DFT results

Within DFT (PBEsol), monoclinic PbCd2SnSe4 in C2, no. 5 is found to have a formation enthalpy of -0.47 eV atom⁻¹.

Within DFT (PBEsol), tetragonal MnPt9Au2 in P4/mmm, no. 123 is found to have a formation enthalpy of -0.08 eV atom⁻¹.